We ran r2SCANh on Li3CuBe2Se4 (space group I-42m, tetragonal) and found that its E_f is -0.93 eV/atom.

We ran DFT (r2SCAN) on Re3Rh (space group P63/mmc, hexagonal) and found that its E_f is -0.17 eV/atom.

When Li5Al3V2O10 (space group C2/m) is calculated with r2SCAN+U, the E_f is -2.77 eV/atom.

We ran DFT (r2SCAN) on YbGa (space group Cmcm) and found that its E_f is -0.60 eV/atom.

When Pd5TlAs (space group P4/mmm, tetragonal) is calculated with DFT (r2SCAN), the E_f is -0.38 eV/atom.

When PdV2Br4Cl2 (space group C2/m, monoclinic) is calculated with r2SCAN+U+rVV10, the E_f is -1.04 eV/atom.

When NbOsSi (space group P-62m, hexagonal) is calculated with DFT (PBE), the E_f is -0.55 eV/atom.

We ran DFT (r2SCAN) on HfFe4Sb (space group F-43m) and found that its E_f is -0.12 eV/atom.